Relaxed structures from a DFT study of N on O's site near the interface of amorphous SiO2 on amorphous InGaZnO4

They can include metastable forms and reference structures, such as a clean host or a free molecule. Learned potentials proposed many of the starting structures, and made any amorphous part.

A periodic cell (Ga40In40NO299Si70Zn40, charge -1), relaxed in HSE06:
490
Lattice="11 11 0 -11 11 0 0 0 26.3236" pbc="T T T"
Si -1.688 10.082 0.082
Si 9.306 10.074 0.089
O -3.378 9.967 0.164
O 7.617 9.969 0.175
O 9.752 11.549 0.38
O -1.253 11.559 0.379
O -4.286 12.9 0.398
O 6.717 12.899 0.407
O 1.557 7.501 0.522
O -6.356 14.765 0.546
O 1.551 18.5 0.521
Zn 0.436 5.81 0.593
Zn -2.16 13.159 0.597
Zn 8.845 13.15 0.585
O 4.651 14.763 0.557
Zn 0.431 16.81 0.601
O 2.171 2.51 0.713
Ga -4.723 11.161 0.711
Ga 6.273 11.161 0.724
O 2.179 13.514 0.726
O -8.841 10.472 0.806
O 2.154 10.473 0.812
In -5.605 5.799 0.922
In 5.391 5.802 0.915
O -1.471 6.058 0.982
O -1.475 17.055 0.997
O -4.347 7.452 1.108
O 6.652 7.453 1.11
O -1.004 9.057 1.161
O -1.012 20.047 1.168
In -2.376 7.61 1.87
Ga 0.934 8.719 1.93
In -2.386 18.603 1.889
Ga 0.925 19.711 1.932
Zn 2.989 3.88 1.982
Zn 2.985 14.884 1.997
O -1.963 3.221 2.172
O 1.039 4.731 2.186
In -9.091 12.013 2.194
In 1.913 12.016 2.205
O -1.96 14.224 2.186
O 1.04 15.735 2.195
O -4.953 10.775 2.467
O 6.047 10.777 2.481
O 4.316 5.407 2.668
Zn -6.385 9.384 2.746
O 4.311 16.403 2.673
O -8.29 8.463 2.847
O 2.718 8.473 2.846
Zn 4.616 9.389 2.76
Ga -0.324 3.606 2.858
Ga -0.32 14.607 2.869
O -0.038 7.485 3.083
O -10.253 10.254 3.11
O 0.752 10.259 3.117
O -0.039 18.481 3.094
O -5.016 13.837 3.178
O 5.982 13.828 3.192
O 0.418 1.994 3.283
O -7.488 10.933 3.345
O 0.425 12.997 3.295
O 3.51 10.946 3.356
O -7.889 13.523 3.425
Zn -3.15 13.503 3.492
O 3.112 13.539 3.456
Zn 7.849 13.492 3.471
O -2.841 8.557 3.641
O 8.162 8.557 3.661
Zn 3.659 6.994 3.757
Ga -5.453 15.507 3.796
Ga 5.54 15.499 3.802
Zn 3.651 17.99 3.756
O -3.997 5.599 3.914
Zn 0.785 5.9 3.909
Zn -3.59 10.307 3.856
Zn 7.403 10.303 3.873
O -3.993 16.613 3.931
Zn 0.788 16.902 3.923
In -5.967 12.2 4.01
In 5.034 12.199 4.038
Ga -8.769 9.862 4.164
Ga 2.234 9.864 4.171
O -2.447 11.84 4.245
O 8.547 11.843 4.249
O -5.866 8.202 4.267
O 5.136 8.208 4.28
O -0.664 4.521 4.485
O -0.649 15.522 4.5
In -0.367 0.625 4.651
In -0.362 11.62 4.655
Zn -4.167 7.393 4.843
In -1.061 8.164 4.774
In -1.051 19.173 4.784
O 2.408 6.138 4.924
Zn 6.834 7.398 4.878
O 2.413 17.131 4.942
Ga -8.443 13.208 5.17
Ga 2.563 13.203 5.196
O -4.85 10.877 5.256
O 6.147 10.877 5.275
In -2.604 4.943 5.378
O -9.264 11.559 5.378
O 1.741 11.559 5.404
In -2.6 15.947 5.391
O -6.253 15.571 5.451
O 4.756 15.578 5.465
O -3.699 14.159 5.567
O 7.286 14.163 5.593
O -8.369 9.015 5.709
O 2.638 9.014 5.709
O -0.437 9.833 5.705
O -0.424 20.842 5.714
O -2.43 6.958 5.806
O -2.406 17.959 5.825
O -6.745 12.88 5.888
O 4.261 12.887 5.923
Zn -5.947 9.312 5.98
Zn 5.041 9.307 6.006
O 0.178 7.002 6.088
O 0.192 18.021 6.105
O 1.845 3.579 6.195
O -0.888 1.867 6.306
Zn -0.128 3.664 6.329
Ga 3.134 4.972 6.288
O -0.884 12.866 6.303
O 1.867 14.565 6.265
Zn -0.128 14.66 6.336
Ga 3.148 15.984 6.299
In -3.061 12.264 6.368
In 7.939 12.27 6.377
Ga 1.881 7.527 6.502
Ga 1.891 18.538 6.53
Ga -5.366 14.523 6.737
Ga 5.634 14.518 6.754
O -4.775 7.954 6.966
O 6.242 7.954 6.969
In -9.006 10.495 7.247
O -1.558 4.789 7.272
In 2.017 10.481 7.273
O -1.541 15.793 7.275
O 3 6.393 7.423
O -2.806 10.503 7.417
O 8.197 10.507 7.414
Ga -0.975 6.618 7.514
O 2.999 17.391 7.453
Ga -0.98 17.627 7.513
Zn -0.938 9.815 7.589
O 4.237 10.15 7.588
O -6.76 10.159 7.561
Ga -6.504 11.982 7.643
O -4.873 12.841 7.593
O 6.129 12.836 7.625
O -4.405 15.907 7.647
Zn -0.945 20.825 7.594
O -4.41 4.908 7.68
Ga 4.509 11.96 7.682
Ga -3.467 8.854 7.879
Ga 7.533 8.863 7.895
O -7.029 14.873 7.885
O 3.991 14.904 7.909
O -8.269 12.276 8.134
O -1.781 8.12 8.242
O 1.55 8.615 8.155
O 2.744 12.274 8.18
O 1.591 19.632 8.185
Zn -0.629 1.667 8.345
Zn -0.639 12.657 8.341
O -1.774 19.13 8.253
Zn -5.294 6.634 8.399
Zn 5.706 6.651 8.422
O -10.684 10.986 8.449
O 0.316 10.986 8.444
O -2.517 13.234 8.428
O 8.489 13.232 8.447
Ga 2.403 3.013 8.531
Ga 2.394 14.029 8.467
Ga -3.029 4.034 8.604
Ga -3.044 15.033 8.598
O 0.569 3.263 8.746
O 0.56 14.258 8.746
O 0.366 6.155 8.774
O 0.375 17.162 8.783
In 2.3 6.985 9.379
Ga -4.209 12.502 9.405
Ga 6.797 12.5 9.428
In 2.294 17.979 9.409
O -6.647 7.651 9.51
O 4.347 7.665 9.507
O -4.153 9.133 9.582
O 6.873 9.17 9.596
Ga -0.194 4.686 9.686
In -6.252 9.633 9.7
O -5.979 11.722 9.658
O 5.026 11.716 9.7
Ga -0.217 15.683 9.662
In 4.769 9.616 9.822
Zn -6.174 15.1 9.813
Zn 4.83 15.098 9.838
O -2.038 4.89 9.928
O -4.382 14.323 9.911
O 6.628 14.321 9.936
O -2.047 15.905 9.901
Zn 0.917 9.649 10.003
Zn 0.942 20.672 10.005
O -7.867 13.997 10.295
O 3.118 14.03 10.258
O 3.489 5.537 10.417
O -4.699 6.145 10.428
O -4.683 17.184 10.38
O 3.497 16.569 10.577
O 2.817 10.147 10.735
O -8.125 10.142 10.768
O -3.324 11.729 10.808
O 7.682 11.748 10.846
In -2.659 9.704 10.888
In 8.369 9.715 10.901
O -0.702 10.36 10.851
O 10.326 10.369 10.869
In 3.137 12.13 11.008
O 1.393 7.991 11.084
In -7.789 12.129 11.1
O 1.393 19.003 11.098
Ga -3.055 5.843 11.212
Ga -3.07 16.84 11.195
O 0.574 4.982 11.331
Ga -6.211 6.744 11.321
O 0.529 15.973 11.329
Ga 4.782 6.685 11.352
O -1.242 13.51 11.443
O -1.191 2.517 11.466
Zn 2.364 15.293 11.53
Zn 2.474 4.356 11.565
O -2.012 7.276 11.665
O -2.008 18.264 11.671
In -3.276 13.648 11.837
In 7.78 13.675 11.826
Ga -0.381 0.904 11.888
Ga -0.419 11.904 11.854
O 1.316 1.574 12.044
O 4.762 8.589 12.004
O 1.279 12.598 11.996
O -6.245 8.486 12.079
O -5.296 13.382 12.259
In 0.126 17.909 12.349
In 0.147 6.905 12.367
O 5.756 13.505 12.36
O -3.388 15.627 12.544
Zn -0.337 3.836 12.642
O -3.4 4.648 12.571
Zn -0.457 14.843 12.623
In -8.296 8.905 12.741
In 2.704 8.897 12.732
O -3.436 9.492 12.794
O 7.579 9.494 12.796
N 4.529 5.745 12.984
O 3.626 12.158 13.066
O 4.579 16.716 13.078
O -7.372 12.132 13.167
O 2.108 6.907 13.45
O -1.059 11.04 13.419
O 9.943 11.035 13.436
O 2.199 17.854 13.39
O 2.348 4.212 13.497
Zn -2.49 7.909 13.513
Ga -5.238 9.207 13.541
Ga 5.758 9.201 13.511
Si 5.139 12.55 13.544
O 2.475 15.172 13.461
Zn -2.496 18.9 13.522
Si -5.835 12.555 13.555
O -0.771 5.491 13.656
O -0.608 8.388 13.699
O -5.048 11.132 13.733
O 5.94 11.14 13.679
Zn 7.919 11.201 13.74
O -0.75 16.499 13.662
O -0.606 19.375 13.706
O -9.624 10.09 13.777
O 1.377 10.123 13.755
Zn -3.073 11.193 13.76
In -5.126 15.374 13.817
Si 3.102 5.669 13.889
In 5.975 15.235 13.889
Si 3.132 16.623 13.898
In 1.94 2.124 14.039
O -2.74 13.084 14.002
In 1.919 13.068 13.997
O 8.241 13.094 14.013
Si -0.154 9.871 14.148
O -0.13 2.673 14.176
O -0.123 13.692 14.154
Si -0.158 20.858 14.163
O -4.307 7.789 14.42
O 6.698 7.809 14.433
O -6.904 9.213 14.534
O 4.098 9.213 14.517
O -5.779 13.618 14.733
O 5.136 13.556 14.78
Si -1.525 2.54 14.988
Si -1.518 13.546 14.978
Si -1.235 5.442 15.199
Si -1.232 16.452 15.203
O -2.327 6.636 15.442
O -2.316 17.652 15.44
O -1.906 4.016 15.549
O -4.639 5.328 15.516
O 3.382 5.652 15.498
O -1.887 15.02 15.548
O -4.6 16.319 15.525
O 3.429 16.64 15.488
Si -3.969 6.742 15.629
Si -3.967 17.745 15.634
O -0.631 10.021 15.71
O -0.632 21.01 15.724
O -8.889 13.009 16.012
O 2.126 12.997 15.968
O 0.046 5.665 16.141
Si -6.933 9.69 16.094
Si 4.073 9.682 16.078
O 0.053 16.679 16.142
O -1.282 1.535 16.227
O -1.264 12.542 16.216
O -5.615 10.592 16.316
O 5.386 10.597 16.293
O -8.242 10.512 16.53
O 2.761 10.504 16.512
O -3.096 10.775 16.491
O 7.902 10.76 16.498
Si -1.487 11.006 16.654
Si 9.508 10.996 16.664
Si 3.59 5.124 17.007
Si 3.607 16.121 17.014
O -4.33 7.406 17.054
O 6.677 7.41 17.063
O -6.769 8.451 17.103
O 4.24 8.453 17.097
Si 2.485 11.988 17.135
O -6.618 14.738 17.062
O 4.402 14.74 17.076
Si -8.517 11.993 17.166
Si -4.48 11.195 17.262
Si 6.514 11.183 17.258
O -4.685 12.791 17.409
O 6.318 12.782 17.413
Si 0.585 5.507 17.638
O 2.111 15.965 17.638
Si 0.592 16.512 17.637
O 2.102 4.962 17.66
Si -5.723 7.5 17.873
Si 5.278 7.492 17.871
Si -6.037 13.536 17.936
Si 4.966 13.523 17.942
O 4.469 6.107 17.96
O -7.199 12.417 18.027
O 3.794 12.414 18.009
O 4.474 17.111 17.965
O -1.061 10.757 18.183
O 9.939 10.753 18.192
O 1.285 11.917 18.216
O 0.547 6.996 18.286
O -9.708 11.903 18.256
O 0.562 17.997 18.29
O -0.401 4.542 18.495
O -0.386 15.544 18.498
O -4.52 10.547 18.746
O 6.461 10.536 18.74
Si -0.062 11.702 19.041
Si -0.069 0.696 19.061
O -0.902 2.062 19.29
O -5.255 8.084 19.32
O 5.733 8.074 19.325
O -0.898 13.065 19.282
O -5.649 14.105 19.411
O 5.348 14.084 19.421
O 2.585 8.114 19.598
O 2.596 19.113 19.603
Si 1.145 7.383 19.717
Si 1.157 18.381 19.724
Si -0.65 3.573 19.758
Si -0.647 14.573 19.758
Si -5.129 9.606 19.898
Si 5.861 9.597 19.898
O -6.655 9.961 20.328
O 4.337 9.957 20.331
O 3.121 4 20.466
O 0.16 8.395 20.502
O -10.739 11.023 20.483
O 0.286 11.029 20.459
O 3.119 14.987 20.462
O 0.171 19.389 20.511
O 1.349 6.033 20.567
O 1.362 17.028 20.569
O 0.653 3.525 20.698
O -1.889 4.096 20.684
O 0.652 14.523 20.705
Si -6.295 14.845 20.669
Si 4.702 14.836 20.674
O -1.886 15.093 20.684
O 5.261 5.356 20.869
Si -7.667 8.827 20.859
Si 3.324 8.823 20.858
O 5.253 16.35 20.867
Si 1.773 4.583 21.101
Si 1.777 15.576 21.105
O -4.276 9.771 21.25
O 6.719 9.768 21.247
Si 0.609 9.721 21.328
Si 0.612 20.715 21.341
O -6.949 7.658 21.736
O 4.04 7.654 21.736
O -8.815 9.584 21.709
O 2.177 9.576 21.711
O -6.018 13.996 22.014
O 4.975 13.996 22.025
Si -5.99 6.402 22.066
Si 5.006 6.404 22.067
Si -2.176 3.961 22.267
Si -2.177 14.955 22.268
O -4.524 6.949 22.414
O 6.467 6.959 22.424
O -3.446 14.007 22.529
O 7.547 14.024 22.533
O 1.907 4.743 22.696
O -0.174 9.814 22.715
O 1.917 15.735 22.698
O -0.159 20.788 22.737
O -2.104 8.034 22.828
Si -4.243 10.355 22.774
Si 6.765 10.355 22.769
O -2.103 19.024 22.828
O -4.923 11.819 22.881
O 6.091 11.822 22.873
O -0.845 3.427 23.005
O -2.461 5.409 22.988
Si -4.881 13.417 22.992
Si 6.12 13.419 22.996
O -0.844 14.432 23.012
O -2.477 16.402 22.984
O -2.664 10.599 23.085
O 8.348 10.591 23.07
Si -3.146 6.874 23.205
Si -3.151 17.87 23.206
O 4.361 5.57 23.325
O 4.366 16.573 23.328
Si -1.569 9.465 23.399
Si 9.433 9.453 23.402
O -4.894 9.346 23.828
O 6.116 9.356 23.832
Si 2.913 5.076 23.896
Si 2.919 16.076 23.9
O -5.212 13.887 24.508
O 5.787 13.877 24.516
Si -0.435 3.459 24.575
Si -0.437 14.466 24.582
O 2.366 6.362 24.731
O 2.366 17.361 24.73
O 0.733 2.376 24.823
O 2.962 3.71 24.779
O -3.416 6.912 24.811
O 0.734 13.387 24.837
O 2.967 14.714 24.789
O -3.417 17.91 24.813
O -1.315 9.404 24.982
O -1.331 20.391 24.988
O -8.169 9.097 25.074
O 2.829 9.102 25.077
O -8.018 11.938 25.091
O 2.979 11.942 25.101
O -0.113 4.95 25.166
O -0.117 15.959 25.172
O -1.865 3.191 25.328
O -1.865 14.197 25.336
Si 2.245 2.38 25.421
Si 2.247 13.386 25.432
In -2.303 5.275 25.639
In -4.812 8.45 25.625
In 6.191 8.454 25.627
In -2.305 16.28 25.649
Si 2.753 7.595 25.711
Si 2.751 18.592 25.714
Si -7.832 10.498 25.871
Si 3.166 10.501 25.878
Si -5.052 14.218 26.082
Si 5.952 14.216 26.087
O -6.698 7.29 26.193
O 4.306 7.294 26.184
O -4.127 4.557 26.306
O -6.225 10.326 26.308
O 4.771 10.33 26.317
O -4.129 15.557 26.31
